Calculated properties

Calculations on the reaction AlBrI* → AlBr* + I* on Al-terminated D023-ZrAl3(110) with RPBE//rev-vdW-DF2 yield an activation barrier relative to the adsorbed reactant of 0.13 eV.
Calculations on SiH3Cl* → SiH2Cl* + H* over Si-terminated CoSi2(111) in the presence of 1.3 iPr-amd per nm² (1.49 nm² cell, iPr-amd: N,N'-diisopropylacetamidinate) with rev-vdW-DF2 (remark: this method missed its lab check on clean surfaces' barriers; DFT didn't follow the whole path) yield an activation barrier relative to the adsorbed reactant of 0.57 eV and an activation energy of the reverse reaction from the separately adsorbed products of 1.53 eV.
Calculations on the reaction WOCl4* → WOCl3* + Cl* on Si-terminated tetragonal WSi2(112) precovered with 18.5 W per nm² (1.24 nm² cell) with optB88-vdW//rev-vdW-DF2 (remark: the same calculation in rev-vdW-DF2 missed its lab check on clean surfaces' barriers; an adsorbed state may be short-lived; it may split as it lands; the layer is metastable; further bonds break past the saddle) yield an activation barrier relative to the adsorbed reactant of 0.01 eV.
Calculations on bond scission in CH3CNCH2* to give CH3CN* and CH2* on NiSi(010) with a mixed Ni–Si termination (axis convention b < a < c) with rev-vdW-DF2 (remark: this method missed its lab check) yield an activation barrier relative to the adsorbed reactant of 1.15 eV.
Calculations on the reaction N2H4* → 2 NH2* on Ru(0001) precovered with 1.3 dmbd per nm² (1.59 nm² cell, dmbd: 2,3-dimethylbutadiene) with r2SCAN+rVV10//rev-vdW-DF2 (remark: the same calculation in rev-vdW-DF2 missed its lab check on clean surfaces' barriers) yield an activation barrier relative to the adsorbed reactant of 0.47 eV and an activation energy of the reverse reaction from the separately adsorbed products of 2.24 eV.
With RPBE//rev-vdW-DF2, we obtain for the reaction Al(N(CH3)2)(Cp)* → Al(N(CH3)2)* + (Cp)* on Al/Cu-terminated η2-CuAl(001) (axes b < c < a) an activation barrier relative to the adsorbed reactant of 0.58 eV.
Calculations on the dissociation of adsorbed Ir(cyclo[C(CHCH3)CHCHCHCH]) into adsorbed Ir and adsorbed cyclo[C(CHCH3)CHCHCHCH] on Ir(111) precovered with 3.9 N per square nanometre (slab cell with a surface area of 1.03 nm²) with r2SCAN+rVV10//rev-vdW-DF2 (remark: the same calculation in rev-vdW-DF2 missed its lab check on clean surfaces' barriers; DFT didn't follow the whole path) yield an activation barrier relative to the adsorbed reactant of 2.53 eV, an activation energy of the reverse reaction from the separately adsorbed products of 2.10 eV and a change in apparent activation energy relative to the clean surface, both measured from the gas phase of 1.81 eV.
With r2SCAN+rVV10//rev-vdW-DF2, we obtain for SiH3SiH2_ad → SiH3_ad + SiH2_ad on Cl-precovered Mo3Si(110) (Si-term., 4.4 Cl_ad/nm²) (slab cell with a surface area of 1.35 nm²) (remark: the same calculation in rev-vdW-DF2 missed its lab check on clean surfaces' barriers; the layer rearranges into a higher form than its reference, and a lower one may exist; an adsorbate has partly split; an adsorbed state may be short-lived) an activation barrier relative to the adsorbed reactant of 0.33 eV.
Calculations on Al(CH3)F2* → AlF2* + CH3* on Al/Ru-terminated RuAl(110) with RPBE//rev-vdW-DF2 yield an activation barrier relative to the adsorbed reactant of 0.03 eV and an E_TS − E(gas-phase reactant) of -0.78 eV.
Calculations on AlCl3* → AlCl2* + Cl* on Al/Cu-terminated θ-CuAl2(101) with RPBE//rev-vdW-DF2 yield an activation barrier relative to the adsorbed reactant of 0.05 eV and an E_TS − E(gas-phase reactant) of -0.73 eV.
With r2SCAN+rVV10//rev-vdW-DF2, we obtain for Mo(PF3)6* → Mo(PF3)5* + PF3* on CO/Mo(110) (CO precoverage = 8.0 nm⁻²) (slab cell with a surface area of 1.75 nm²) (remark: the same calculation in rev-vdW-DF2 missed its lab check on clean surfaces' barriers) an activation barrier relative to the adsorbed reactant of 1.70 eV and an E_TS − E(gas-phase reactant) of 0.93 eV.
Calculations on the decomposition of Si3H8* to SiH3SiHSiH3* and H* on the Sc/Si-terminated (010) surface of ScSi indexed with c < a < b with r2SCAN+rVV10//rev-vdW-DF2 (remark: the same calculation in rev-vdW-DF2 missed its lab check; it probably has a faster way to split) yield an activation barrier relative to the adsorbed reactant of 0.55 eV and an E_TS − E(gas-phase reactant) of -1.82 eV.
With rev-vdW-DF2, we obtain for Hf(NH3)I2(ad) → Hf(NH2)(HI)I(ad) on HfN(100) (Hf/N-terminated) (remark: this method missed its lab check; only an estimate, as no saddle converged) an activation barrier relative to the adsorbed reactant of 1.54 eV.
With optB88-vdW//rev-vdW-DF2, we obtain for the surface reaction SiF2CH3* → CH3* + SiF2* on the Si termination of HfSi(210) indexed with b < c < a (remark: the same calculation in rev-vdW-DF2 missed its lab check) an activation barrier relative to the adsorbed reactant of 1.00 eV.
With r2SCAN+rVV10//rev-vdW-DF2, we obtain for Co(CO)3(NO)* → Co(CO)2(NO)* + CO* on the (110) face of CoAl, Al/Co-terminated, with 2.2 CH3CH(CH2)CH3 nm⁻² preadsorbed (slab cell with a surface area of 0.91 nm²) (remark: the same calculation in rev-vdW-DF2 missed its lab check on clean surfaces' barriers; an adsorbed state may be short-lived; it may split as it lands; the saddle is mainly another motion than the bond's breaking; the slab's lower magnetic state isn't used) an activation barrier relative to the adsorbed reactant of 0.03 eV.
Calculations on the reaction Rh(cyclo[CCH2CH2CHCHCH2CH2CH])(Cp)* → Rh(Cp)* + cyclo[CCH2CH2CHCHCH2CH2CH]* on Rh(100) with r2SCAN+rVV10//rev-vdW-DF2 (remark: the same calculation in rev-vdW-DF2 missed its lab check; an adsorbate's ring lies on the surface, and has nearly left its metal; the barrier may be too low, as DFT didn't follow the whole path; the barrier may be far too high, as the path may not begin at the reactant's lowest pose) yield an activation barrier relative to the adsorbed reactant of 0.94 eV.
Calculations on the elementary step Si2H6* → SiH3SiH2* + H* on NiSi2(111) (Si termination) with CO pre-adsorbed at 7.8 per nm² (slab cell with a surface area of 1.15 nm²) with r2SCAN+rVV10//rev-vdW-DF2 (remark: the same calculation in rev-vdW-DF2 missed its lab check on clean surfaces' barriers; the surface itself rearranges; the layer rearranges into a lower form than its reference; the layer has a lower arrangement that the search missed; counts from the reactant's rearranged layer; the top may be too high, as its layer is in a higher form than the reactant's; the layer is metastable; only an estimate, as no saddle converged) yield an activation barrier relative to the adsorbed reactant of 0.65 eV.
With rev-vdW-DF2, we obtain for the reaction Si3H8* → SiH3SiHSiH3* + H* on Co/Si-terminated CoSi(100) precovered with 0.6 iPr-dad per nm² (1.56 nm² cell, iPr-dad: 1,4-diisopropyl-1,4-diazabutadiene) (remark: this method missed its lab check on clean surfaces' barriers; an adsorbate has partly split; an adsorbed state may be short-lived; it may split as it lands) an activation barrier relative to the adsorbed reactant of 0.30 eV.
With optB88-vdW//rev-vdW-DF2, we obtain for the reaction CH3F* → CH3* + F* on Si-terminated ZrSi2(021) (axes c < a < b) (remark: the same calculation in rev-vdW-DF2 missed its lab check; a structure isn't fully relaxed) an activation barrier relative to the adsorbed reactant of 0.77 eV and an E_TS − E(gas-phase reactant) of 0.42 eV.
Calculations on the reaction SiCl3OH* → SiCl2OH* + Cl* on Mo/Si-terminated tetragonal MoSi2(110) with r2SCAN+rVV10//rev-vdW-DF2 (remark: the same calculation in rev-vdW-DF2 missed its lab check) yield an activation barrier relative to the adsorbed reactant of 0.01 eV and an E_TS − E(gas-phase reactant) of -1.57 eV.
Calculations on the reaction SiF4* → SiF3* + F* on Si-terminated Mo5Si3(110) with rev-vdW-DF2 (remark: this method missed its lab check) yield an activation barrier relative to the adsorbed reactant of 0.82 eV and an E_TS − E(gas-phase reactant) of 0.60 eV.
With optB88-vdW//rev-vdW-DF2, we obtain for the reaction CH3CHO* → CH3CO* + H* on Al-terminated NiAl(100) (remark: the same calculation in rev-vdW-DF2 missed its lab check) an activation barrier relative to the adsorbed reactant of 0.63 eV and an E_TS − E(gas-phase reactant) of -1.96 eV.
With RPBE//rev-vdW-DF2, we obtain for the reaction Al(C2H5)2Cl* → Al(C2H5)Cl* + C2H5* on Al-terminated Ni2Al3(10-11) an activation barrier relative to the adsorbed reactant of 0.24 eV and an E_TS − E(gas-phase reactant) of -0.65 eV.
Calculations on SiH3N(CH3)2_ad → N(CH3)2_ad + SiH3_ad on F-precovered TaSi2(10-12) (Si-term., 15.7 F_ad/nm²) (slab cell with a surface area of 1.53 nm²) with RPBE//rev-vdW-DF2 (remark: the surface itself rearranges; the layer rearranges into a lower form than its reference; it may split as it lands; the layer has a lower arrangement that the search missed; the barrier may be too high, as the path starts above the reactants' lowest state; counts from the reactant's rearranged layer; the top may be too high, as its layer is in a higher form than the reactant's; the search may have missed a lower arrangement of the layer; may include a further rebuilding of the surface; only an estimate, as no saddle converged) yield an activation barrier relative to the adsorbed reactant of 2.90 eV.